* TaMoN(110) slab (space group #129), film thickness 6.5 Å: r2SCAN meta-GGA surface energy σ 2.59 J/m2
* W₂RuNi(100) slab (space group #139), film thickness 7.6 Å: rev-vdW-DF2 (remark: doubtful: it includes the strain energy of another functional's geometry) surface energy σ 3.44 J/m2
* TiMnRhCo(110) slab (space group #216), film thickness 8.4 Å: DFT-LDA (remark: doubtful: it includes the strain energy of another functional's geometry) surface energy σ 2.46 J/m2
* Sc₂GaAlN₄(010) slab (space group #12), film thickness 6.1 Å: DFT (PBEsol) surface energy σ 2.36 J/m2
* Rh₃Ni(100) slab (space group #139), film thickness 3.7 Å: r2SCAN meta-GGA (remark: doubtful) surface energy σ 2.46 J/m2
* PbO₂(100) slab (space group #62), film thickness 8.1 Å: WC surface energy σ 0.60 J/m2
* CeTiGe(100) slab (space group #139), film thickness 4.0 Å: DFT (PBEsol) surface energy σ 1.54 J/m2
* Ti₄PdS₈(110) slab (space group #119), film thickness 9.9 Å: DFT (PBEsol) surface energy σ 0.36 J/m2
* Ta2Nb (space group I4/mmm), (100) surface, 11.5 Å film: r2SCAN meta-GGA surface energy σ 2.65 J/m2
* V5Cr (space group P63/mmc), (10-10) surface, 8.5 Å film: DFT (PBEsol) surface energy σ 2.80 J/m2
* HoAgTe₂(100) slab (space group #113), film thickness 3.5 Å: DFT (PBEsol) surface energy σ 0.55 J/m2
* Ba5ZnIn2 (space group Pbam), (010) surface, 21.2 Å film: r2SCAN+SOC (remark: doubtful: it includes the strain energy of another functional's geometry) surface energy σ 0.32 J/m2
* Sc6GeSe2S3 (space group C2/m), (010) surface, 11.2 Å film: PET-OMat-S (machine-learned potential) surface energy σ 0.80 J/m2
* ScTe(110) slab (space group #129), film thickness 11.3 Å: r2SCAN+SOC (remark: doubtful: it includes the strain energy of another functional's geometry) surface energy σ 0.36 J/m2
* CsK₂CdF₅(010) slab (space group #71), film thickness 9.6 Å: vdW-DF3-opt2 (remark: doubtful: it includes the strain energy of another functional's geometry) surface energy σ 0.56 J/m2
* La₂Au₄Ag₃(001) slab (space group #69), film thickness 14.5 Å: HSE06 hybrid DFT (remark: doubtful: it includes the strain energy of another functional's geometry) surface energy σ 0.83 J/m2